r2SCAN molecular dynamics predicts that the recoil ejection of HfS from the surface of S-substituted reconstructed clean monoclinic HfO2(001), with 2.8 S per nm² on O sites (outward-normal kick to the whole HfS group incl. shared ligands, 4 Hf-O, 1 Hf-S and 1 S-Hf bonds to the surface, Hf 1.16 Å below the highest atom, 1.06 nm² cell, 0 K, one trajectory, 18.43 eV recoil, departing fragment = kicked atoms plus ligands that stayed on them, minus any that broke away) has a rise of the departing fragment (at 128.03 fs) of 3.55 Å, a rise of the departing fragment (at 161.03 fs) of 4.03 Å, a rise of the departing fragment (at 201.88 fs) of 4.52 Å and a rise of the departing fragment (at 247.37 fs) of 5.01 Å. r2SCAN molecular dynamics gives the recoil ejection of GaCl from the surface of reconstructed a-InGaZnO4 surface with OH, further modified with 1.7 HCl per nm² (E_recoil = 9.045 eV applied to GaCl as a whole along the outward surface normal, 3 Ga-O surface bonds, Ga 1.71 Å below the topmost atom, 1.16 nm² cell, 0 K, single trajectory, desorbing fragment = kicked atoms and any ligands dragged along, minus those lost) (remark: may be off, as the trajectory didn't conserve energy well; a learned potential made the glass) a rise of the departing fragment (at 181.3 fs) of 3.50 Å, a rise of the departing fragment (at 238.68 fs) of 4.00 Å, a rise of the departing fragment (at 339.18 fs) of 4.51 Å and a rise of the departing fragment (at 442.68 fs) of 5.00 Å. r2SCAN molecular dynamics gives the recoil ejection of SiO2 from the surface of Si0.5Ge0.5(100)-2×1:H (one per dimer atom) + O (3.3 per nm²) (outward-normal kick to the whole SiO2 group incl. shared ligands, 1 Si-Ge, 1 Si-O and 2 O-Si bonds to the surface, Si 2.69 Å below the highest atom, 1.22 nm² cell, 0 K, one trajectory, 16.15 eV recoil, departing fragment = kicked atoms plus ligands that stayed on them, minus any that broke away) a rise of the departing fragment (at 83.02 fs) of 3.51 Å, a rise of the departing fragment (at 100.85 fs) of 4.00 Å, a rise of the departing fragment (at 123.35 fs) of 4.52 Å and a rise of the departing fragment (at 157.85 fs) of 5.01 Å.